Calculated properties

We ran PBE0-D3(BJ)//ωB97X-D3(BJ) on the gas-phase dissociative ionization e⁻ + PH(tBu) → PH + tBu⁺ + 2 e⁻ (remark: not checked against measurements) and found that its thermodynamic threshold energy at 0 K is 9.23 eV. We ran harmonic transition-state theory on rev-vdW-DF2 on the reaction SiC* → C* + Si* on Si-terminated CoSi2(111) (remark: this method missed its lab check on barriers; the surface itself rearranges) and found that its log10 of the reverse rate constant in s⁻¹ at 300 °C, per site at unit coverages is 7.7. We ran RPBE on r2SCAN+rVV10 geometries on single Cd atom on bicrystalline freestanding monolayer h-BN, 21.8° tilt boundary, 5-7 ring structure with B-B bonds (remark: the same calculation in r2SCAN+rVV10 missed its lab check) and found that its adsorption energy at the most stable site, relative to the isolated atom (positive = bound) is -0.11 eV, its transition-state energy for penetration relative to the free atom is 7.67 eV, its lowest-energy-site energy with respect to an adatom on the pristine monolayer is -0.01 eV and its energy at the top of the pass-through path measured from the adatom state on the pristine monolayer is 7.55 eV. We ran LDA on r2SCAN+rVV10 geometries on Al substituting for Ga at the 180° domain wall on (21-30) in wurtzite GaN (IDB* domain wall, kink-to-kink distance 2½ cells, step carried by the kinks already present, charge state q = 0, planar defect density of 1 per 87 Å² of wall) (remark: not checked against measurements) and found that its E_bind (defect–wall, positive when attractive) is 0.060 eV and its abs(E_domain 1 − E_domain 2) of the defect is 0.000 eV. We ran PBE0-D3(BJ)/SMD//B3LYP-D4 on the aqueous cleavage of the Si-H bond of Si(SiH3)3-H (a cluster model of silicon) by H3PO4 (3 further explicit waters, etchant at 1 mol/L, direct path with no adduct) (remark: this method missed its lab check; the change with temperature is unreliable) and found that its log10 of the per-bond transition state theory rate in s⁻¹ at 80 °C in 1 M etchant is -5.0 and its log10 of the per-bond transition state theory rate in s⁻¹ at 160 °C in 1 M etchant is -3.3. When a (001) superlattice of anatase TiO2 and GeO2 (1 and 1 cation planes in turn, stress-free, space group I-4m2, the ideal anatase cell's axes a ≤ b) is calculated with PBEsol on r2SCAN+rVV10 geometries (remark: not checked against measurements), the average Born effective charge of Ge along the a axis is 4.19 e, the mean germanium dynamical effective charge along the b axis is 4.19 e, the average dynamical effective charge of germanium in the c direction is 4.40 e, the average Born effective charge of Ti along the a axis is 5.92 e, the mean titanium dynamical effective charge along the b axis is 5.92 e and the average dynamical effective charge of titanium in the c direction is 4.96 e. We ran LDA on monoclinic (P21/c) HfO2 with uncompensated vacancies on 1.56% of the O sites (stress-free, Hf32O63 cell) (remark: not checked against measurements) and found that its mean strain-clamped static permittivity, electronic plus ionic is 17.6, its mean optical dielectric constant is 5.17, its ε_min^S (static, smallest principal value) is 14.2, its intermediate principal static dielectric constant at constant strain is 18.2 and its largest principal low-frequency dielectric constant, clamped (fixed strain) is 20.3. We ran r²SCAN on Os vacancy in OsAl [Pm-3m] (remark: this method missed its lab check on diffusion in compounds; uses lower magnetic states in which it wasn't relaxed) and found that its effective defect formation energy in the stoichiometric compound at 300 °C is 1.49 eV. We ran r2SCAN+rVV10 on the etch step (*O)3SiF + HCl(g) → (*O)2SiClF + *OH (HCl breaking the Si-O back bond) on amorphous SiO2 with an OH coverage of 4.1 nm⁻² (1.45 nm² cell, Si site starting with one 1.59 Å bond to F and 1.60, 1.63 and 1.63 Å bonds to O) (remark: one patch of a glass that a learned potential made; one site of one small amorphous model; the reference surface relaxed to a lower form; the surface is metastable, as it has a lower form) and found that its Si-Cl separation at the saddle point (bond formed in the reaction) is 2.52 Å, its O-H separation at the saddle point (bond formed in the reaction) is 1.03 Å, its r(Cl-H) at the TS, bond broken is 1.88 Å, its r(Si-O) at the TS, bond broken is 1.78 Å and its lower bound on the imaginary frequency of the transition state is 163 cm^-1. We ran r²SCAN on a Zn atom (bonded to 4 O; to 5 O without the defect; 2.38 Å from the defect) at an O vacancy (charge +2; the missing O was bonded to 2 In, 1 Ga and 1 Zn; nearest metals Ga at 2.2 Å, Zn at 2.4 Å, In at 2.4 Å, In at 3.0 Å and Zn at 3.4 Å) in amorphous InGaZnO4 (remark: not checked against measurements; a learned potential made the glass; without the cell's charged background, about 0.2 eV higher per unit of positive charge; with the core hole its sign may differ) and found that its initial-state Zn 1s core-level shift (CLS) from the mean Zn binding energy in the defect-free film is -0.05 eV and its Zn 1s binding energy shift in the initial-state approximation, relative to the same atom without the defect is 0.43 eV. When the gas-phase dissociation WF5⁺ → WF4 + F⁺ is calculated with ωB97M-V//ωB97X-D3(BJ) (remark: not checked against measurements), the dissociation energy D_0 is 12.84 eV. We ran DD-PBE0 on HSE06 geometries on a zinc-site vacancy neighboring silicon incorporated on the zinc sublattice in wurtzite ZnO (charge +2, spin 1, about Cs symmetry, nucleus: O with 3 Zn at 1.88 to 1.92 Å, 3.44 Å from the atom with the most spin) and found that its ¹⁷O isotropic hyperfine coupling constant is -4.88 MHz, its anisotropic part b of the ¹⁷O hyperfine interaction (A∥ = a_iso + 2b) is -3.77 MHz, its ¹⁷O quadrupolar coupling constant C_Q is 2.58 MHz and its N↑ − N↓ in the atom's Voronoi cell is 0.048 electrons. We ran LDA on r2SCAN+rVV10 geometries on a free-standing (101) slab of monoclinic (P21/c) HfO2 with 5 cation layers (without adsorbed species) (remark: not checked against measurements) and found that its E_surf (mean of both faces) is 2.02 J/m^2, its E − E(bulk monoclinic P21/c) is 1032.2 meV per cation and its absolute electrostatic potential energy difference between the vacuum regions on either side of the slab is 0.67 eV. We ran LAK on cubic SrPb3 [Pm-3m, no. 221] (relaxed using the r2SCAN functional) (remark: the lattice has imaginary phonons at 295 K in one or more functionals) and found that its ballistic conductance per unit area across the (001) plane is 0.269 ×10¹⁵ S/m², its ballistic conductance per unit area across the (110) plane is 0.282 ×10¹⁵ S/m² and its ballistic conductance per unit area across the (111) plane is 0.281 ×10¹⁵ S/m². When AlN [P63mc] (wurtzite structure, in shear on (0001) along [1-100], other stresses relaxed) is calculated with r²SCAN, the elastic strain energy per atom at a shear strain of 21% is 156.8 meV/atom, the elastic strain energy per atom at a shear strain of 24.5% is 205.0 meV/atom, the elastic strain energy per atom at a shear strain of 28% is 255.3 meV/atom, the elastic strain energy per atom at a shear strain of 31.5% is 305.9 meV/atom and the elastic strain energy per atom at a shear strain of 35% is 352.1 meV/atom. We ran ωB97M-V/SMD//B3LYP-D4 on the reaction in which the OH⁻ anion, accompanied by the N(CH3)4⁺ cation, splits the Si–O bond of Si(OSiH3)2(CH3)–OSiH3 (a cluster model of a low-permittivity organosilicate) in water (associative route in 1 M pre-associated etchant with 3 extra explicit solvent waters) (remark: this method missed its lab check) and found that its gas-phase ΔE_el part of the activation Gibbs energy at 25 °C is -56.6 kJ mol⁻¹, its continuum solvation contribution to ΔG‡ at 25 °C is 31.7 kJ mol⁻¹, its zero-point correction to the Gibbs free energy barrier at 25 °C is 13.5 kJ mol⁻¹, its thermal enthalpy part of the Gibbs energy barrier at 25 °C is -4.2 kJ mol⁻¹ and its contribution of the entropy of activation to ΔG‡ at 25 °C (−TΔS‡) is 69.1 kJ mol⁻¹. We ran r2SCAN + defect scattering theory on a hafnium interstitial in tetragonal Hf2Si [I4/mcm, no. 140] (remark: not checked against measurements; another form has nearly the same energy) and found that its Tr(Δρ_0)/(3c) (c → 0) is 48.7 μΩ cm per at.%, its a-axis residual resistivity per atomic percent in the dilute limit is 62.2 μΩ cm per at.% and its c-axis residual resistivity per atomic percent in the dilute limit is 21.8 μΩ cm per at.%. We ran optB88-vdW//r2SCAN+rVV10 on the reaction Ge-H* + SiH3Cl → Ge-SiH3* + HCl on Ge(100)-(2×1) with H-Ge-Ge-H surface dimers (one H per dimer atom) (supercell area of 1.28 nm²) (remark: not checked against measurements) and found that its ΔE, separated reactants → adsorbed products is 0.22 eV, its reaction energy to the fully separated products, referenced to the separated reactants is 0.42 eV and its byproduct desorption energy, E_des is 0.20 eV. We ran B2GP-PLYP-D3(BJ)//ωB97X-D3(BJ) on the gas-phase dissociative ionization e⁻ + Ta(NtBu)(NEt2) → Ta(NtBu) + NEt2⁺ (rearranged) + 2 e⁻ (remark: not checked against measurements) and found that its thermodynamic threshold energy at 0 K is 8.95 eV. We ran r2SCAN + harmonic transition-state theory on an ordinary bond between two As atoms in the near-interface region of Al2O3 on (001)-oriented, As-terminated In0.5Ga0.5As (1.2 Å into the In0.5Ga0.5As from interface 2, the lower As-terminated (001) face of In0.5Ga0.5As against Al2O3, total charge +1, reaction: among the atoms of As-H-As, a step that breaks As-As and As-H and forms As-As and O-H) (remark: one path at one site in one model; a more direct path may be much lower; more than one step, with one saddle converged; only H's modes are counted; no tunnelling; not checked against measurements) and found that its ratio of forward rate constants for H and D, k_f(H)/k_f(D), at 125 °C is 2.3, its ratio of forward rate constants for H and D, k_f(H)/k_f(D), at 400 °C is 1.8, its factor by which the reverse reaction is faster with hydrogen than with deuterium at 125 °C is 5.0 and its factor by which the reverse reaction is faster with hydrogen than with deuterium at 400 °C is 2.7. We ran r²SCAN on copper incorporated on the silicon sublattice in orthorhombic NiSi [Pnma, no. 62] (chemical potentials bounded by the elemental phases or spontaneous vacancy formation, competing compounds not considered) (remark: not checked against measurements) and found that its solution energy of Cu under Ni-rich conditions, relative to bulk Cu is 0.07 eV and its solution energy of Cu under Si-rich conditions, relative to bulk Cu is 1.01 eV. We ran r2SCAN+rVV10 on the reaction C4H10O3P* + H* → BuPO3H2 at a full inhibitor layer of butylphosphonic acid (bound by BuPO3H2 + OH* → PC4H10O3* + H2O; 5.4 per nm²) on amorphous Al2O3 with 7.2 OH/nm² (supercell area of 1.11 nm²) (remark: this method missed its lab check on layers' densities and losses; a higher saddle may lie on the way; one patch of a glass that a learned potential made; the slab has a lower form) and found that its reaction barrier is 1.22 eV. We ran rev-vdW-DF2 on loss of one Cl atom from adsorbed SiCl2F to the surface, forming SiClF* and Cl*, on Si-terminated MoSi2(112) in the tetragonal phase (remark: the saddle has no imaginary mode on a rigid slab) and found that its Si-Cl bond length in the transition state (breaking bond) is 2.68 Å, its Q_ads^TS (Bader, net) is -0.69 e and its zero-point energy correction to the forward activation energy is -0.02 eV. When the reaction Ir(EtCp)(chd)* → Ir(cyclo[CH2CHCHCHCHCH])(EtCp)* + H* on Ir(111) precovered with 7.4 O per nm² (1.61 nm² cell, chd: 1,3-cyclohexadiene) is calculated with rev-vdW-DF2 (remark: this method missed its lab check on clean surfaces' barriers; it binds differently on the clean surface), the change in transition-state energy from the clean surface, with both energies relative to the gas is 0.07 eV. When the gas-phase reaction TiH4 + NH3 → TiH3(NH2) + H2 is calculated with transition-state theory on CCSD(T)//PBE0-D3(BJ) (remark: not checked against measurements; the reactants first form a complex; the barrier from the reactants' complex may be much higher; at the collision or kT/h limit), the log10 k_eff (s⁻¹) per molecule at 100 Pa co-reactant pressure and 200 °C is 7.0, the log10 k_eff (s⁻¹) per molecule at 100 Pa co-reactant pressure and 300 °C is 7.0 and the log10 k_eff (s⁻¹) per molecule at 100 Pa co-reactant pressure and 400 °C is 6.9. We ran r2SCAN+rVV10//rev-vdW-DF2 on SiH3 surface species on a TaSi2(10-12) slab with silicon termination (remark: the same calculation in rev-vdW-DF2 missed its lab check) and found that its E_form using SiH4 gas and H2 gas as references is -0.98 eV. We ran HSE06 on r2SCAN geometries on an O atom (bonded to 3 Ga at 1.83 to 2.05 Å) in amorphous In-Ga-O with In:Ga = 1:5 (undefected host, quenched structure no. 2) (remark: such values missed their lab check; a learned potential made the glass) and found that its oxygen-17 quadrupolar coupling C_Q is 5.82 MHz. We ran r²SCAN on Cu at the Rh/TiN coincidence phase boundary with (111) planes facing each other and N-terminated TiN (one solute per 1.00 nm² of interface, lattice-matched at 16:13 surface cells with a 13.9° twist, mismatch strain of -0.4% and -0.4% taken up by TiN) (remark: this method missed its lab check; an idealized interface, with no sites tried inside the TiN; the host has moments that may be an artifact) and found that its effect of solute on work of separation, per solute atom, Rice-Wang (positive = cohesion-enhancing, negative = embrittling), TiN-side fracture surface carrying the solute is 0.15 eV and its change in work of separation per unit area, solute on the TiN fracture surface is 0.02 J/m^2. When Cu (fcc) sigma-3 (111)[1-10] symmetric tilt grain boundary containing F (solute concentration at the boundary of 1 atom/0.66 nm²) is calculated with RPBE (remark: only its sign in r2SCAN was checked against measurements), the Rice-Wang change in work of separation per solute atom, solute left in its as-cleaved position (negative if embrittling) is -1.71 eV. We ran ωB97M-V//r2SCAN+rVV10 with a CCSD(T) cluster correction on the reaction C2H4(g) → C2H4* (addition to dangling bonds; one C atom bonds to the bare site) at a bare Si atom on otherwise hydrogen-covered 4H-SiC(0001) (neighbouring Si capped by H, 0.98 nm² simulation cell) (remark: not checked against measurements) and found that its adsorption energy of the reactant before it reacts (negative values mean binding) is -0.21 eV and its energy of reaction, from isolated reactants to product is -0.98 eV. We ran rev-vdW-DF2//r2SCAN+rVV10 on the etch step *ReO3 + *F → ReO3F(g) (the Re is an adatom, and takes F from the terrace) on (0001) surface of rhenium carrying 1.0 F per nm² on the terrace (cell area 1.05 nm²) (remark: not checked against measurements; the product is barely a minimum) and found that its reaction energy with the products still adsorbed is 0.79 eV and its reaction energy of the product desorption step is 1.82 eV. When gaseous SiH3(iPr-amd) (name: (N,N'-diisopropylacetamidinato)silane) is calculated with ωB97X-D3(BJ), the q_Hirshfeld(Si) is 0.31 e, the q_min (Hirshfeld, one terminal H on central Si) is -0.10 e, the highest net Hirshfeld charge among H atoms bonded only to the central Si is -0.08 e and the Hirshfeld charge on the N,N'-diisopropylacetamidinato ligand is -0.04 e.